DFT results

Formula & System & Functional & Remark & Result \\
\hline
hydroxylated monoclinic HfO$_2$ ($\bar{1}$11) with terminal and bridging OH densities of 2.3 and 2.3 nm⁻² respectively & reaction O-H* + SnI4 → O-SnI3* + HI (first ligand exchange), 1.31 nm² supercell & r2SCAN+rVV10 & - & Sn–O interatomic distance for the new bond in the product structure 2.35 angstrom \\
hydroxylated rutile SnO$_2$(110) (4.7 terminal OH nm⁻², 4.7 bridging OH nm⁻²) & reaction O-H* + SnMe4 → O-SnMe3* + CH4 (first ligand exchange), 1.29 nm² surface cell & r2SCAN+rVV10 & sensitive to the slab's thickness & interatomic distance of the newly created Sn-O bond in the reaction product 2.08 angstrom \\
hydroxylated (010) surface of β-Ga$_2$O$_3$ with terminal and bridging OH densities of 5.8 and 5.8 nm⁻², respectively & reaction O-SnMe(NMe2)2* + H2O → O-SnMe(NMe2)(OH)* + HNMe2 (co-reactant's ligand exchange; following O-H* + SnMe(NMe2)3 → O-SnMe(NMe2)2* + HNMe2; the grafted Sn is bonded to one O and one OH of the surface), 1.37 nm² surface cell & r2SCAN+rVV10 & - & interatomic distance of the newly created Sn-O bond in the reaction product 2.38 angstrom; interatomic distance of the newly created H-O bond in the reaction product 0.96 angstrom \\